Calculated properties

Task: estimate the DLPNO-CCSD(T)/CBS//B3LYP-D4 plus ωB97M-V/SMD solvation result for the SiF3-NHSiH3 + H3O⁺ acid hydrolysis reaction in water (Si–N cleavage, silicon nitride cluster model) (explicit solvation by 3 further H2O, 1 mol dm⁻³ etchant, by an associative mechanism) (remark: this method missed its lab check; the change with temperature is unreliable; probably too high, as the hydronium must stay beside the bond; ωB97M-V's Si-N barriers are far below those from measured etch rates).
Answer: log10 k (Eyring, per bond, k in s⁻¹, 80 °C, 1 M etchant) 1.9 and log10 k (Eyring, per bond, k in s⁻¹, 160 °C, 1 M etchant) 2.0

Q: What does ωB97M-V/C-PCM//B3LYP-D4 give for Si-N bond breaking by OH⁻(aq) in SiCN modeled as a Si(CH3)(NH2)2-NHSiH3 cluster (explicit solvation by 3 further H2O, 1 mol dm⁻³ etchant, by an associative mechanism) (remark: this method missed its lab check; the change with temperature is unreliable; ωB97M-V's Si-N barriers are far below those from measured etch rates)?
A: The log10 k (Eyring, per bond, k in s⁻¹, 80 °C, 1 M etchant) is -1.7.

Q: What does PBE0-D3(BJ)/SMD//B3LYP-D4 give for the aqueous hydrolysis of the Si-N bond of SiF3-NHSiH3 (Si3N4 cluster model) assisted by ethylenediamine (EDA) (explicit solvation by 3 further H2O, 1 mol dm⁻³ etchant, by an associative mechanism) (remark: this method missed its lab check; the change with temperature is unreliable; another path, with a much lower barrier, may be taken instead; ωB97M-V's Si-N barriers are far below those from measured etch rates)?
A: The log10 k (Eyring, per bond, k in s⁻¹, 80 °C, 1 M etchant) is 6.8.

Q: What does PBE0-D3(BJ)/SMD//B3LYP-D4 give for the aqueous cleavage of the Si-Br bond of Si(SiH3)3-Br (a cluster model of silicon after a halogen's etch) by water (helped by H3PO4) (3 further explicit waters, etchant at 1 mol/L, associative path) (remark: this method missed its lab check; the change with temperature is unreliable; rough, as its top isn't a saddle)?
A: The log10 k (Eyring, per bond, k in s⁻¹, 80 °C, 1 M etchant) is 5.2 and the log10 k (Eyring, per bond, k in s⁻¹, 160 °C, 1 M etchant) is 4.9.